Sc₂AlGa in P4/mmm, #123 / hybrid DFT (HSE06) (remark: doubtful: it includes the strain energy of another functional's geometry) / E_form: -0.55 eV per atom
Y₂Ti₃MnAl₄C₂ in Fmmm, #69 / DFT (PBEsol) (remark: not the ground state) / wavenumber of the lowest-lying optical phonon at the Brillouin zone centre (negative if imaginary): 96.60 cm^-1
PbBiVO₅ in P1̄, #2, under 10 GPa / r2SCANh / calculated bandgap: 3.46 eV
Zn₅S₂Te₃ in Imm2, #44 / PET-OMat-S+D3(BJ) (machine-learned potential) / E_form: -0.54 eV per atom
BaAuZnIn in R3m / DFT (r2SCAN) / density of states within about 0.2 eV of the Fermi energy: 0.730 states/eV per atom / average electron speed at the Fermi level: 3.933 10⁵ m/s / orientationally averaged unscreened plasma frequency: 4.365 eV / ħω_p,ab: 4.941 eV / c-axis Drude plasma frequency: 2.888 eV / bulk resistivity × MFP, directional mean: 17.02 10⁻¹⁶ Ω m²
ScPd₅Sb in P4/mmm, #123 / DFT (r2SCAN) / E_form: -0.72 eV per atom
TiIr5 in Cmmm / HSE03 / cell volume per atom: 14.1 Å³ per atom
Fe₃MnB₂ in Fmm2, #42 / HISS / density of states within about 0.2 eV of the Fermi energy: 0.255 states/eV per atom / DOS spin polarization near EF: -15.72 % / largest local spin magnetic moment μ_spin: 3.679 μB
Nb₅Mo in Cmmm, #65 / SevenNet-0 (machine-learned potential) / cell volume per atom: 17.9 Å³ per atom
FrCs3Br4 in Cmmm, -0.75% biaxial strain in the (010) plane / hybrid DFT (HSE06) / calculated bandgap: 5.35 eV
Sr₂TlInBrCl₅ in P1, #1 / DFT (PBEsol) / direction-averaged optical dielectric constant: 3.322 / polarization-averaged long-wavelength refractive index: 1.823
VTiRh6 in P4/mmm / optB86b-vdW / E_form: -0.52 eV per atom